r2SCAN meta-GGA predicts that vanadium phosphide (VP3) [Imm2] has a nearest neighbours (P–P) of 2.14 Å and a nearest neighbours (V–P) of 2.37 Å. r2SCAN+rVV10 gives SrLa2SbN [P4/mmm] a quadrupole coupling size (La) of 172 MHz, a highest NQR line (La) of 36.9 MHz, a field gradient Vzz (Sb) of 1.06 ×10²¹ V/m², a field gradient's asymmetry (Sb) of 0.00, a quadrupole coupling size (Sb) of 13.9 MHz and a highest NQR line (Sb) of 4.18 MHz. r2SCAN meta-GGA predicts that the Ca-Ga-Sn compound Ca6GaSn2 [P-62m] has a wavelength (dip in reflectance) of 420 nm and a reflectance (dip in reflectance) of 31 %. r2SCAN meta-GGA gives the Ba-Sr-Ag compound Ba8SrAg2 [C2/m] a plasma frequency of 1.32 eV, a rms Fermi velocity of 1.94 ×10⁵ m/s, a resistivity times mean free path of 59.8 ×10⁻¹⁶ Ω m², a lowest plasma frequency of 1.23 eV, a highest plasma frequency of 1.46 eV and a resistivity times mean free path along best axis of 49.5 ×10⁻¹⁶ Ω m². r2SCAN meta-GGA gives the Sc-Hf-Ru compound ScHfRu2 [P4/mmm] a colour CIELAB (L*) of 74, a colour CIELAB (a*) of 0.00, a colour CIELAB (b*) of 4 and a colour CIELAB (C*) of 4. r2SCAN meta-GGA gives barium silver germanide (Ba3Ag2Ge2) [C2/m] a mean Bader charge (Ba) of 1.21 e, a mean Bader charge (Ag) of -0.65 e and a mean Bader charge (Ge) of -1.17 e. r2SCAN meta-GGA gives CsCaPO4 [P21/m] a distance to the next valence band of 0.00 eV. r2SCAN+U gives thallium magnesium nickel oxide (Tl4MgNi4O12) [P1] a field gradient Vzz (Mg) of -2.81 ×10²¹ V/m², a field gradient's asymmetry (Mg) of 0.48, a quadrupole coupling size (Mg) of 13.5 MHz and a highest NQR line (Mg) of 3.89 MHz. r2SCAN+rVV10 predicts that Bi3CmS6 [P21/m] has a volume of 25 Å³/atom. r2SCAN + SOC gives Na2CaOsO6 [P21/c] a valence spin splitting of 0.00 meV, a valence spin splitting coefficient α of 0.00 eV Å, a conduction spin splitting of 0.00 meV and a conduction spin splitting coefficient α of 0.00 eV Å. r2SCAN meta-GGA predicts that Ti6C3ON2 [C2/m] has an elastic constant (C11) of 532 GPa, an elastic constant (C12) of 133 GPa, an elastic constant (C13) of 135 GPa, an elastic constant (C22) of 526 GPa, an elastic constant (C23) of 150 GPa and an elastic constant (C33) of 517 GPa. r2SCAN meta-GGA predicts that the La-Co-In compound La8Co2In [C2/m] has a net moment of 0.0 μB/atom. r2SCAN+U gives Na4CrSbO6 [C2] an elastic constant (C44) of 48.5 GPa, an elastic constant (C55) of 51.8 GPa, an elastic constant (C66) of 86.2 GPa, an elastic constant (C15) of -1.8 GPa, an elastic constant (C25) of 6.5 GPa and an elastic constant (C35) of 2.7 GPa. r2SCAN meta-GGA gives the Sc-Rh compound Sc2Rh [Fd-3m] a wavelength (dip in reflectance) of 410 nm and a reflectance (dip in reflectance) of 49 %. r2SCAN meta-GGA predicts that Ca2YSbO6 [R-3] has a bulk modulus of 142 GPa. r2SCAN+rVV10 gives LaCuSnSe3 [Cmcm] a calculated least direct gap of 1.56 eV and a calculated band gap with spin-orbit coupling of 1.33 eV.